According to revPBE, a (10-10) slab of hexagonal TaN in P-62m (slab thickness = 7.5 Å) has a density of states N(E) averaged over approximately E_F ± 0.2 eV of 0.379 states/eV per atom.